Simulation summary

r2SCAN ΔSCF gives a Zn atom (neighbours O at 2.01, 2.02, 2.03 and 2.47 Å; H at 1.71 Å; nearest metal Zn at 2.81 Å; 1.71 Å from the defect) at interstitial H (charge -1; as H on metal; nearest metals Zn at 1.7 Å, In at 1.9 Å, Zn at 2.9 Å, In at 2.9 Å and In at 3.4 Å) in amorphous InGaZnO4 of low density (5.53 g/cm³) (remark: not checked against measurements; a learned potential made the glass; usually not the lowest form at this charge; without the cell's charged background, about 0.2 eV higher per unit of positive charge) a Zn 2p XPS binding energy shift vs. the mean over Zn atoms in the defect-free film of 0.53 eV.